Compound, Theory, Remark, Result
trigonal Cs2PtC2 (11-20) deposited on wolframite InNbO4 (010), r2SCAN+rVV10, -, work of separation 0.97 J/m2; d_min (film–substrate) 2.64 angstrom; interface dipole -1.84 eV
vertical SnS/WTeS heterostructure of monolayers, r2SCAN+rVV10, -, interlayer binding energy per unit area 19.53 meV/Å^2; interlayer distance d 3.273 angstrom; interface dipole -0.15 eV
ZnS (001) covered by MoNi4, r2SCAN, -, energy per unit interface area 1.39 J/m2
hexagonal Zr (10-10) deposited on orthorhombic GeAsSe (001), r2SCAN+rVV10, this method failed a lab check: work of separation, work of separation 2.79 J/m2
Be (0001) on top of BP (110) (zinc blende structure), r2SCAN+rVV10 with HSE06 band edges, -, Schottky barrier height for electrons 0.97 eV
zinc-blende AlSb (110) with a monoclinic ZrS3 (001) overlayer, r2SCAN+rVV10 with HSE06 band edges, -, Ev(film) - Ev(substrate) -0.64 eV; Ec(film) - Ec(substrate) -0.23 eV
tetragonal TlSe (211) deposited on orthorhombic Sc2Te3 (001), r2SCAN+rVV10, -, work of separation 0.51 J/m2; d_min (film–substrate) 2.63 angstrom; interface dipole 0.06 eV
R-3m Bi2Se3(0001) on Fm-3m KI(100), r2SCAN+rVV10, -, work of separation 0.21 J/m2; d_min (film–substrate) 3.65 angstrom; interface dipole 0.15 eV
orthorhombic LaScO3 (100) with a rhombohedral CdCN2 (11-20) overlayer, r2SCAN+rVV10 with HSE06 band edges, -, Ev(film) - Ev(substrate) 0.92 eV; Ec(film) - Ec(substrate) -1.32 eV
Hf (0001) on top of NbN (110) (rock salt structure), r2SCAN+rVV10, -, equilibrium interfacial distance d0 1.64 angstrom
Ru (10-10)/1L α-In2Se3 (tetrahedral In down), r2SCAN+rVV10, the sheet didn't stay whole, work per unit area to rigidly separate the interface 4.184 J/m2; monolayer–substrate separation 1.802 angstrom; contact work function 4.845 eV; vacuum level (VL) shift due to the added sheet 0.461 eV
ε-GaSe (0001) with a trigonal SnS2 (0001) overlayer, r2SCAN+rVV10 with HSE06 band edges, -, Ev(film) - Ev(substrate) -1.71 eV; Ec(film) - Ec(substrate) -1.21 eV
bcc W (110)/cubic AlP (110) stack, r2SCAN+rVV10 with HSE06 band edges, this method failed a lab check: a barrier's change between two metals on one substrate, Schottky barrier height for electrons 0.40 eV; Schottky barrier height for holes 1.87 eV
P-3m1 PdTe2(0001) on Im-3m Cr(100), r2SCAN+rVV10, -, work of separation 2.05 J/m2; d_min (film–substrate) 2.65 angstrom; Φ(film) − Φ(substrate) 1.04 eV
tetragonal BaTiO3 (100) deposited on tetragonal SnF4 (001), r2SCAN+rVV10, -, work of separation 0.58 J/m2; d_min (film–substrate) 2.18 angstrom; interface dipole -0.78 eV
"P41212 TeO2(110) on Fm-3m CoSi2(111), which rearranged", r2SCAN+rVV10, this method missed its lab check, cross-plane DC dielectric constant of the film 21.4
Td-WTe2/1L GeSe, r2SCAN+rVV10, -, work per unit area to rigidly separate the interface 0.324 J/m2; monolayer–substrate separation 3.309 angstrom; contact work function 4.635 eV; vacuum level (VL) shift due to the added sheet 0.092 eV
cubic HfN (100) deposited on cubic FeSi (100), r2SCAN+rVV10, this method failed a lab check: work of separation, work of separation 4.36 J/m2
Ni (111) on top of LaInO3 (100) (orthorhombic perovskite structure), r2SCAN+rVV10, -, equilibrium interfacial distance d0 1.69 angstrom
3C-SiC (100) covered by HfH2, r2SCAN with HSE06 band edges, this method failed its lab check, Schottky barrier height for electrons 0.40 eV; Schottky barrier height for holes 1.83 eV
amorphous B0.7Hf0.3ON0.43 on 1L MoS2, r2SCAN, a learned potential made the glass; this method failed its lab check, volumetric mass density of the gate dielectric 4.388 g/cm³; electronic dielectric constant of the gate insulator 3.113
P-6m2 InSe(0001) on Pnma Ca3SiO(110), r2SCAN+rVV10 with HSE06 band edges, -, Ev(film) - Ev(substrate) -1.09 eV; Ec(film) - Ec(substrate) -0.54 eV
C15 HfMo2 (110) deposited on cubic TiN (100), r2SCAN+rVV10, -, work of separation 3.09 J/m2; d_min (film–substrate) 2.11 angstrom; Φ(film) − Φ(substrate) 1.25 eV
AlSb (001) covered by NbGe2, r2SCAN with HSE06 band edges, this method failed a lab check: a barrier's change between two contacts on one III–V crystal; this method failed a lab check: a barrier's change between two nitrides or other such compounds on Si or Ge, Schottky barrier height for electrons 0.98 eV; Schottky barrier height for holes 0.59 eV